Computed values

Crystal & Space group & Theory & Remark & Result \\
\hline
Cs2CrP3O10 & P2_1/c & HSE & - & calculated minimum vertical gap between the valence and conduction bands 5.19 eV \\
Mn3Sn(PO4)4 & Pm & r2SCAN+U & - & calculated minimum vertical gap between the valence and conduction bands 0.54 eV; calculated band gap with SOC 0.19 eV \\
NaTlPuBr6 & P-31c & HSE & - & calculated minimum vertical gap between the valence and conduction bands 1.35 eV \\
K3NdV2O8 & P2_1/m & HSE & 4f levels left out & calculated minimum vertical gap between the valence and conduction bands 5.27 eV \\
Ag2HgGeTe3Se & Cm & GW (G0W0 from HSE06) & - & calculated minimum vertical gap between the valence and conduction bands 0.64 eV; renormalisation factor Z at the valence-band maximum 0.74; QP renormalization factor Z_CBM 0.75; calculated band gap with SOC 0.57 eV; calculated minimum direct band gap with spin-orbit coupling 0.57 eV \\
LaCeSe2F2 & P4mm & HSE & - & calculated minimum vertical gap between the valence and conduction bands 1.88 eV \\
K2PuI4Cl2 & C2/m & HSE & - & calculated minimum vertical gap between the valence and conduction bands 1.47 eV \\
FeSnOS & P4/nmm & HSE & - & calculated minimum vertical gap between the valence and conduction bands 1.12 eV \\
C16H14N4O3S & P-1 & r2SCAN+rVV10 & - & calculated minimum vertical gap between the valence and conduction bands 1.55 eV \\
columbite cobalt niobate & - & HSE & - & calculated minimum vertical gap between the valence and conduction bands 3.67 eV \\
Ba2HfSe4 & I4/mmm & HSE & - & calculated minimum vertical gap between the valence and conduction bands 1.35 eV; calculated band gap with SOC 1.13 eV; calculated minimum direct band gap with spin-orbit coupling 1.16 eV \\
Na2TlInCl6 & R3 & HSE & - & calculated minimum vertical gap between the valence and conduction bands 4.43 eV; calculated band gap with SOC 4.29 eV; calculated minimum direct band gap with spin-orbit coupling 4.39 eV \\
monoclinic rubidium tantalate & - & HSE & - & calculated minimum vertical gap between the valence and conduction bands 5.26 eV; calculated band gap with SOC 5.14 eV; calculated minimum direct band gap with spin-orbit coupling 5.24 eV \\
NaTbIn2Cl6 & P2_1/c & r2SCAN+rVV10 & 4f levels left out & calculated minimum vertical gap between the valence and conduction bands 3.77 eV \\
LaMnInTe3 & Cmcm & HSE & - & calculated minimum vertical gap between the valence and conduction bands 1.54 eV; calculated band gap with SOC 1.42 eV \\
Cu2FeO2(BO3) & P21/c & r2SCAN+U & - & calculated minimum vertical gap between the valence and conduction bands 1.72 eV \\
PdGaRhO6 & P4_2nm & HSE & - & calculated minimum vertical gap between the valence and conduction bands 1.34 eV \\
MgTe3O8 & C2/c & r²SCAN & - & calculated minimum vertical gap between the valence and conduction bands 2.92 eV; calculated band gap with SOC 2.74 eV \\
cristobalite-type boron arsenate & I-4 & HSE & - & calculated minimum vertical gap between the valence and conduction bands 7.30 eV; calculated band gap with SOC 6.86 eV \\
GaTiSe3 & Pnma & r2SCAN+rVV10 & - & calculated minimum vertical gap between the valence and conduction bands 0.11 eV \\
Na2MoS4 & P2_1/m & HSE & - & calculated minimum vertical gap between the valence and conduction bands 2.06 eV; calculated band gap with SOC 1.95 eV \\
SrAlOsO5 & C2/c & HSE & - & calculated minimum vertical gap between the valence and conduction bands 2.70 eV \\
EuSnTeO6 & P312 & HSE & - & calculated minimum vertical gap between the valence and conduction bands 0.20 eV \\
InTaF6 & R-3m & HSE & - & calculated minimum vertical gap between the valence and conduction bands 4.92 eV; calculated band gap with SOC 4.74 eV; calculated minimum direct band gap with spin-orbit coupling 4.79 eV \\